Task: estimate the DD-PBE0 on HSE06 geometries result for Si_C–v_C in cubic diamond (C) (charge -1, spin 1/2, about C2h symmetry, nucleus: C with 4 C at 1.54 to 1.56 Å, 1.54 Å from the atom with the most spin, mean of 4 alike).
Answer: isotropic ¹³C hyperfine coupling a -5.55 MHz, axial ¹³C hyperfine coupling b (A∥ = a + 2b) 0.57 MHz and net spin on the atom (in its Voronoi cell) 0.000 electrons